Calculated properties

Crystal & Case & Theory & CQ(¹¹⁵In) [MHz] & η & Site spin magnetisation (Voronoi-cell integration) [electrons] & s contribution to the site's PAW-sphere spin magnetisation [electrons] & p-orbital spin population in the atom's PAW sphere [electrons] & d-orbital spin population in the atom's PAW sphere [electrons] \\
\hline
cubic In2O3 & nitrogen dopant on an oxygen site adjacent to a zinc dopant on an indium site (N_O–Zn_In), charge +3, spin 1/2, on the In site with 6 O at a mean 2.19 Å, about C1 symmetry, nucleus: In with 6 O at 2.10 to 2.24 Å, 3.03 Å from the atom with the most spin & HSE06 & 162 & 0.17 & 0.008 & 0.004 & 0.004 & 0.003 \\